Computed values

Compound	System	Theory	Remark	Result
aqueous cleavage of the Si-O bond of Si(OH)F2-OSiH3 (a cluster model of SiO2) by water (helped by NH4⁺)	associative pathway, 3 additional explicit waters, etchant concentration 1 mol/L	LC-ωPBE-D3(BJ)/SMD//B3LYP-D4	this method missed its lab check; in ωB97M-V/SMD it lies below a neighboring minimum, so is no barrier from that side	Gibbs free energy of the second transition state (H transfer) relative to the separated reactants at 25 °C 33.7 kJ/mol; Gibbs free energy of TS3 (H transfer) relative to the separated reactants at 25 °C 45.2 kJ/mol; relative Gibbs energy of TS4 (Si-O bond breaking, 25 °C, separated reactants set to zero) 50.7 kJ/mol
Si-N cleavage by F⁻(aq) + NH4⁺(aq) in Si(NH2)2(OH)-NHSiH3 (SiN cluster model)	3 more waters included explicitly, 1 mol dm⁻³ etchant with its components already associated, proceeds associatively	LC-ωPBE-D3(BJ)/SMD//B3LYP-D4	this method missed its lab check; in ωB97M-V/SMD it lies below a neighboring minimum, so is no barrier from that side	Gibbs free energy of the second transition state (H transfer) relative to the separated reactants at 25 °C 25.5 kJ/mol; Gibbs free energy of TS3 (H transfer) relative to the separated reactants at 25 °C 0.7 kJ/mol
NH4⁺-assisted Si–Ge cleavage by aqueous HF2⁻ in the SiH2(GeH3)-GeH3 model of SiGe	3 more waters included explicitly, 1 mol dm⁻³ etchant with its components already associated, proceeds associatively	LC-ωPBE-D3(BJ)/SMD//B3LYP-D4	this method missed its lab check; no saddle was found, so a constrained structure stands in for it; in ωB97M-V/SMD it lies below a neighboring minimum, so is no barrier from that side	ΔG‡(TS2) with respect to the separated reactants for Si–Ge bond scission at 25 °C 99.9 kJ/mol
acid hydrolysis of the Si–N bond in the silicon nitride cluster model Si(NH2)3-NHSi(NH2)3 by H3O⁺ in aqueous solution	associative pathway, 3 additional explicit waters, etchant concentration 1 mol/L	ωB97M-V/C-PCM//B3LYP-D4	this method missed its lab check; in ωB97M-V/SMD it lies below a neighboring minimum, so is no barrier from that side	Gibbs free energy of the second transition state (H transfer) relative to the separated reactants at 25 °C -36.9 kJ/mol; free energy of TS4 (2 hydrogen transfers) relative to the isolated reactants at 25 °C -29.1 kJ/mol; Gibbs free energy of TS5 (H transfer) relative to the separated reactants at 25 °C -30.1 kJ/mol
Si–Cl bond rupture by F⁻(aq) in the post-halogen-etch silicon model cluster Si(SiH3)3–Cl	associative pathway, 3 additional explicit waters, etchant concentration 1 mol/L	r2SCAN-D4/SMD//B3LYP-D4	this method missed its lab check; no saddle was found, so a constrained structure stands in for it	ΔG‡(TS2) with respect to the separated reactants for Si–Cl bond scission at 25 °C 29.2 kJ/mol
the aqueous cleavage of the Si-N bond of SiF3-NHSiH3 (a cluster model of silicon nitride) by F⁻	no further explicit waters, etchant at 1 mol/L, associative path	ωB97M-V/SMD//B3LYP-D4	this method missed its lab check; no saddle was found, so a constrained structure stands in for it; with so few waters the separated reactants lie too high, so the etchant seems too reactive	ΔG‡(TS2) with respect to the separated reactants for Si–N bond scission at 25 °C 104.9 kJ/mol
reaction of aqueous NH3 with SiH(SiH3)2-H (a cluster model of silicon) that breaks the Si-H bond	1 M etchant, +3 explicit H2O, direct reaction, no adduct formed	r2SCAN-D4/SMD//B3LYP-D4	this method missed its lab check; in ωB97M-V/SMD it lies below a neighboring minimum, so is no barrier from that side	Gibbs free energy of the second transition state (H transfer) relative to the separated reactants at 25 °C 138.6 kJ/mol
the aqueous cleavage of the Nb-N bond of NbO(OH)2-NHNbO(OH)2 (a cluster model of the oxidised surface of a nitride of Nb) by F⁻	3 further explicit waters, etchant at 1 mol/L, a path on which the metal first binds the new group	ωB97M-V/SMD//B3LYP-D4	this method missed its lab check; the vibrations don't confirm a saddle; includes the metal's uptake of water; the metal may hold too few waters; forms with a further bridge, which can be much lower, were left out	ΔG‡(TS2) with respect to the separated reactants for Nb–N bond scission at 25 °C -43.1 kJ/mol
acid hydrolysis of the Si–N bond in the silicon nitride cluster model Si(OH)3-NH2 by H3O⁺ in aqueous solution	associative pathway, 6 additional explicit waters, etchant concentration 1 mol/L	ωB97M-V/C-PCM//B3LYP-D4	this method missed its lab check; in ωB97M-V/SMD it lies below a neighboring minimum, so is no barrier from that side	Gibbs free energy of the second transition state (H transfer) relative to the separated reactants at 25 °C -13.4 kJ/mol
hydrolysis of the Ga–P bond in the GaP cluster model Ga(OH)2(H2O)-PH2 by H2O in aqueous solution	extra explicit H2O: 3, medium: pure water, reaction: hydrolysis	PBE0-D3(BJ)/SMD//B3LYP-D4	this method missed its lab check; in ωB97M-V/SMD it lies below a neighboring minimum, so is no barrier from that side; includes the metal's uptake of water; the metal may hold too few waters	ΔG‡(TS2) with respect to the separated reactants for Ga–P bond scission at 25 °C 9.0 kJ/mol
neutral aqueous hydrolysis of Si(OH)F2-F at the Si–F bond	associative route in pure H₂O, 3 explicit waters in addition to the reactants	DLPNO-CCSD(T)/CBS//B3LYP-D4 plus ωB97M-V/SMD solvation	this method missed its lab check; in ωB97M-V/SMD it lies below a neighboring minimum, so is no barrier from that side	Gibbs free energy of the second transition state (H transfer) relative to the separated reactants at 25 °C 16.9 kJ/mol
Si-N cleavage reaction in the SiN_x wet etch by aqueous NH3 (model cluster Si(OH)3-N(SiH3)2)	associative pathway, 3 additional explicit waters, etchant concentration 1 mol/L	PBE0-D3(BJ)/SMD//B3LYP-D4	this method missed its lab check; in ωB97M-V/SMD it lies below a neighboring minimum, so is no barrier from that side	ΔG‡(TS2) with respect to the separated reactants for Si–N bond scission at 25 °C 88.6 kJ/mol
aqueous oxidation of the Si-Si bond of SiHF-Si on an edge of a ten-atom cage cut from silicon and capped with H, as on a (100) face (a cluster model of silicon) by peracetic acid	explicit solvation by 3 extra waters, 1 molar etchant, oxidation in more than one elementary step	ωB97M-V/C-PCM//B3LYP-D4	this method missed its lab check; a structure keeps a stray imaginary mode	Gibbs free energy change from the free reactants to the second transition state (Si–O bond forms as the Si–Si and O–O bonds break, with 2 hydrogen transfers) at 25 °C 86.8 kJ/mol
H3O⁺-assisted cleavage of the Si–N bond of Si(NH2)3-N(SiH3)2 (a Si3N4 model cluster) by HF in water	3 more waters included explicitly, 1 mol dm⁻³ etchant with its components already associated, proceeds associatively	DLPNO-CCSD(T)/CBS//B3LYP-D4 plus ωB97M-V/SMD solvation	this method missed its lab check; in ωB97M-V/SMD it lies below a neighboring minimum, so is no barrier from that side	Gibbs free energy of TS2 (2 H transfers) relative to the separated reactants at 25 °C -36.2 kJ/mol; Gibbs free energy of TS3 (H transfer) relative to the separated reactants at 25 °C -88.2 kJ/mol
Si–N bond cleavage by aqueous HF2⁻ in the silicon nitride cluster model SiF3-NHSiH3	associative pathway, 3 additional explicit waters, etchant concentration 1 mol/L	r2SCAN-D4/SMD//B3LYP-D4	this method missed its lab check; in ωB97M-V/SMD it lies below a neighboring minimum, so is no barrier from that side	Gibbs free energy of the second transition state (H transfer) relative to the separated reactants at 25 °C -21.9 kJ/mol
Si-N bond breaking by H2O (NH3-assisted, aqueous, Si3N4 cluster model SiF3-NHSiH3)	associative pathway, 3 additional explicit waters, etchant concentration 1 mol/L	LC-ωPBE-D3(BJ)/SMD//B3LYP-D4	this method missed its lab check; in ωB97M-V/SMD it lies below a neighboring minimum, so is no barrier from that side	Gibbs free energy of TS2 (2 H transfers) relative to the separated reactants at 25 °C -0.8 kJ/mol; Gibbs free energy of the fourth transition state (H transfer) relative to the separated reactants at 25 °C -20.9 kJ/mol; G(TS5, Si–N cleavage) − G(separated reactants) at 25 °C -12.9 kJ/mol
aqueous cleavage of the Si-O bond of Si(CH2Cl)(OH)2-OSiH3 (a cluster model of a low-k film or a silane's monolayer) by HF	associative pathway, 3 additional explicit waters, etchant concentration 1 mol/L	r2SCAN-D4/SMD//B3LYP-D4	this method missed its lab check; in ωB97M-V/SMD it lies below a neighboring minimum, so is no barrier from that side	Gibbs free energy of the second transition state (H transfer) relative to the separated reactants at 25 °C 38.4 kJ/mol; Gibbs free energy change from the isolated reactants to transition state 3 (silicon–oxygen bond scission) at 25 °C 41.8 kJ/mol
the aqueous oxidation of the Ga-As bond of Ga(OH)2(H2O)-AsH2 (a cluster model of GaAs) by Br2	3 further explicit waters, etchant at 1 mol/L, multistep oxidation	r2SCAN-D4/SMD//B3LYP-D4	this method missed its lab check; no saddle was found, so a constrained structure stands in for it; in ωB97M-V/SMD it lies below a neighboring minimum, so is no barrier from that side; includes the metal's uptake of water; the metal may hold too few waters	relative free energy of TS2 at 25 °C (As-Br bond formation, separated reactants taken as zero) -146.3 kJ/mol
the aqueous cleavage of the B-O bond of B(OH)2-OPO(OH)2 (a cluster model of borophosphosilicate glass) by water	3 further explicit waters, in pure water, associative path	LC-ωPBE-D3(BJ)/SMD//B3LYP-D4	this method missed its lab check; in ωB97M-V/SMD it lies below a neighboring minimum, so is no barrier from that side	Gibbs free energy of the second transition state (H transfer) relative to the separated reactants at 25 °C -8.1 kJ/mol
Ge–O bond scission in GeCl2(OH)-OGeH3, a molecular model of GeO2, via acidic hydrolysis with H3O⁺ in water	associative pathway, 3 additional explicit waters, etchant concentration 1 mol/L	r2SCAN-D4/SMD//B3LYP-D4	this method missed its lab check; in ωB97M-V/SMD it lies below a neighboring minimum, so is no barrier from that side	Gibbs free energy of the second transition state (H transfer) relative to the separated reactants at 25 °C 39.8 kJ/mol; Gibbs free energy of TS3 (H transfer) relative to the separated reactants at 25 °C 38.6 kJ/mol
Si–Ge bond scission in Si(GeH3)(OH)2-GeH3, a molecular model of SiGe, via acidic hydrolysis with H3O⁺ in water	1 M etchant, +3 explicit H2O, direct reaction, no adduct formed	PBE0-D3(BJ)/SMD//B3LYP-D4	this method missed its lab check; in ωB97M-V/SMD it lies below a neighboring minimum, so is no barrier from that side; probably too high, as the hydronium must stay beside the bond	Gibbs free energy of TS2 (2 H transfers) relative to the separated reactants at 25 °C 95.9 kJ/mol
B(OH)2-OSi(OH)3 + H3O⁺ acid hydrolysis reaction in water (B-O cleavage, borosilicate glass cluster model)	1 further explicit water, etchant at 1 mol/L, associative path	DLPNO-CCSD(T)/CBS//B3LYP-D4 plus ωB97M-V/SMD solvation	this method missed its lab check; in ωB97M-V/SMD it lies below a neighboring minimum, so is no barrier from that side; with so few waters the separated reactants lie too high, so the etchant seems too reactive	Gibbs free energy of the second transition state (H transfer) relative to the separated reactants at 25 °C 71.8 kJ/mol
the aqueous cleavage of the Si-N bond of Si(NHSiH3)2(NH2)-NH2 (a cluster model of silicon nitride) by HF with H3O⁺	3 further explicit waters, etchant at 1 mol/L, its parts already together, associative path	ωB97M-V/C-PCM//B3LYP-D4	this method missed its lab check; in ωB97M-V/SMD it lies below a neighboring minimum, so is no barrier from that side	Gibbs free energy of TS2 (2 H transfers) relative to the separated reactants at 25 °C -58.3 kJ/mol
Sc–N bond cleavage in Sc(OH)2(H2O)-NHSc(OH)2(H2O) (a cluster model of ScN) by HF together with H3O⁺ in aqueous solution	microsolvated by 3 additional H2O, c(preassociated etchant) = 1 mol/L, entering ligand first adds to the metal center	LC-ωPBE-D3(BJ)/SMD//B3LYP-D4	this method missed its lab check; no saddle was found, so a constrained structure stands in for it; includes the metal's uptake of water; the metal may hold too few waters; forms with a further bridge, which can be much lower, were left out	ΔG‡(TS2) with respect to the separated reactants for Sc–N bond scission at 25 °C -107.1 kJ/mol
aqueous cleavage of the B-O bond of B(OH)2-OSi(OH)3 (a cluster model of borosilicate glass) by acetic acid	associative pathway, 3 additional explicit waters, etchant concentration 1 mol/L	r2SCAN-D4/SMD//B3LYP-D4	this method missed its lab check; in ωB97M-V/SMD it lies below a neighboring minimum, so is no barrier from that side	Gibbs free energy of the second transition state (H transfer) relative to the separated reactants at 25 °C 42.6 kJ/mol
aqueous cleavage of the Si-Si bond of SiH-Si across the dimer of a nine-atom cage cut from Si(100) and capped with H (a cluster model of silicon) by HF	1 M etchant, +3 explicit H2O, direct reaction, no adduct formed	PBE0-D3(BJ)/SMD//B3LYP-D4	this method missed its lab check; in ωB97M-V/SMD it lies below a neighboring minimum, so is no barrier from that side	Gibbs free energy of the second transition state (H transfer) relative to the separated reactants at 25 °C 90.2 kJ/mol
Si–O bond scission in Si(OH)2F-OSiH3, a molecular model of SiO2, via acidic hydrolysis with H3O⁺ in water	associative pathway, 6 additional explicit waters, etchant concentration 1 mol/L	LC-ωPBE-D3(BJ)/SMD//B3LYP-D4	this method missed its lab check; in ωB97M-V/SMD it lies below a neighboring minimum, so is no barrier from that side; probably too high, as the hydronium must stay beside the bond	Gibbs free energy of the second transition state (H transfer) relative to the separated reactants at 25 °C 61.9 kJ/mol; Gibbs free energy change at 25 °C from the separated reactants to the third transition state (2 H transfers) 63.9 kJ/mol
Si–O bond scission in Si(OH)3-OSi(OH)3, a molecular model of SiO2, via acidic hydrolysis with H3O⁺ in water	associative pathway, 4 additional explicit waters, etchant concentration 1 mol/L	ωB97M-V/C-PCM//B3LYP-D4	this method missed its lab check; in ωB97M-V/SMD it lies below a neighboring minimum, so is no barrier from that side; probably too high, as the hydronium must stay beside the bond	Gibbs free energy of the second transition state (H transfer) relative to the separated reactants at 25 °C 71.4 kJ/mol
aqueous Si–Si bond cleavage in Si(SiH3)(OH)2-SiH3 (a cluster model of silicon) by H2O with the assistance of NH3	associative pathway, 3 additional explicit waters, etchant concentration 1 mol/L	r2SCAN-D4/SMD//B3LYP-D4	this method missed its lab check; in ωB97M-V/SMD it lies below a neighboring minimum, so is no barrier from that side	free-energy change at 25 °C on going from the separated reactants to the second transition state (in which Si–Si breaks and H is transferred) 38.8 kJ/mol
hydrolysis of the Ge–S bond in the GeS2 cluster model GeH2(OH)-SGeH3 by H2O in aqueous solution	associative route in pure H₂O, 3 explicit waters in addition to the reactants	r2SCAN-D4/SMD//B3LYP-D4	this method missed its lab check; no saddle was found, so a constrained structure stands in for it	ΔG‡(TS2) with respect to the separated reactants for Ge–S bond scission at 25 °C 85.9 kJ/mol
aqueous cleavage of the Si-O bond of Si(CH2NH2)(OH)2-OSiH3 (a cluster model of a low-k film or a silane's monolayer) by HF with H3O⁺	3 more waters included explicitly, 1 mol dm⁻³ etchant with its components already associated, proceeds associatively	r2SCAN-D4/SMD//B3LYP-D4	this method missed its lab check; in ωB97M-V/SMD it lies below a neighboring minimum, so is no barrier from that side	Gibbs free energy of the second transition state (H transfer) relative to the separated reactants at 25 °C -59.5 kJ/mol
aq. H2O2 oxidation of In(OH)2(H2O)-NH2 (In-N bond, InN cluster model)	explicit solvation by 3 extra waters, 1 molar etchant, oxidation in more than one elementary step	ωB97M-V/SMD//B3LYP-D4	this method missed its lab check; probably too high, as this functional overestimates saddles with a long O-O bond; includes the metal's uptake of water; the metal may hold too few waters	Gibbs energy of the second transition state relative to the separated reactants (In-O forms, N-O forms, In-N breaks and O-O breaks, 25 °C) 134.4 kJ/mol